{"formula": "Fe2PtNi", "sg": "I-4m2", "xc": "PET-OMat-S (machine-learned potential)", "incompressibility [GPa]": 177}
{"formula": "NaInSi2O6 pyroxene", "case": "(001) slab, 10.3 Å thick", "xc": "HSE", "calculated minimum direct energy gap [eV]": 2.919}
{"formula": "Ca2Ag3In2", "sg": "C2/m", "xc": "r²SCAN", "atomic volume [A^3/atom]": 24.1}
{"formula": "TiVMo2N4", "sg": "P-6m2", "case": "(11-20) slab, 5.6 Å thick", "xc": "HSE", "remark": "doubtful: it includes the strain energy of another functional's geometry", "surface energy per unit area [J/m2]": 2.68}
{"formula": "Ti4PdS8", "sg": "I-4m2", "xc": "optB88-vdW", "calculated E_gap (HOMO-LUMO) [eV]": 0.000}
{"formula": "MnFe3Co2", "sg": "Cmmm", "case": "(010) slab, 11.9 Å thick", "xc": "PET-OMat-S (machine-learned potential)", "surface energy per unit area [J/m2]": 2.39}
{"formula": "Hf2FeIn", "sg": "P4/mmm", "xc": "r²SCAN", "remark": "doubtful", "average vF [10⁵ m/s]": 2.785}
{"formula": "Ti2Ir", "sg": "I4/mmm", "case": "(100) slab, 4.6 Å thick", "xc": "r²SCAN", "average nearest-neighbor distance [Å]": 2.612, "distance between the top and bottom atomic planes of the slab [Å]": 3.191, "minimum atomic pair distance r_min [Å]": 2.603}
{"formula": "Co2WGe2", "sg": "Fmmm", "xc": "r²SCAN", "cell length a [Å]": 5.082, "lattice parameter b [Å]": 5.084, "lattice parameter c [Å]": 10.26, "ρ [g/cm³]": 11.20, "average nearest-neighbor distance [Å]": 2.367, "mean Ge–neighbor distance (5 nearest neighbors) [Å]": 2.285}
{"formula": "La2HfRuAs2O2", "sg": "P-4m2", "xc": "MACE-MPA-0 (machine-learned potential)", "atomic volume [A^3/atom]": 19.0}
{"formula": "Ca3GeN3", "sg": "R-3", "xc": "vdW-DF3-opt2", "E_form [eV per atom]": -1.01}
{"formula": "LaPt2Ge", "sg": "Cmcm", "case": "(100) slab, 10.2 Å thick", "xc": "HSE", "electronic DOS in a window of about ±0.2 eV centered on the Fermi energy [states/eV per atom]": 0.427}
{"formula": "MnCr2TaO8", "case": "(010) thin film, thickness t ≈ 10 Å (ordered-cell indices), Se substitution at the outermost O sites", "xc": "PBEsol+DMFT", "maximum PM-phase persistent d-shell moment [μ_B]": 3.038, "largest instantaneous d-shell moment m_inst [μ_B]": 3.254}
{"formula": "CaCo4Cu3O12", "sg": "Im-3", "case": "Ni substituting for Co (NiCo), substitution level 1/8", "xc": "HSE", "net magnetic moment of the simulation cell (spin only) [μ_B]": 5, "maximum local spin moment [μ_B]": 1.604}
{"formula": "MgScZnIn", "sg": "F-43m", "case": "(110) slab, 16.8 Å thick", "xc": "r²SCAN", "work function [eV]": 4.18}
{"formula": "Cs4AuHCl2", "sg": "P2/m", "case": "S substituting for Cl (SCl) (site 1 of 2), substitution level 1/8", "xc": "DFT-LDA", "net magnetic moment of the simulation cell (spin only) [μ_B]": 1, "maximum local spin moment [μ_B]": 0.602}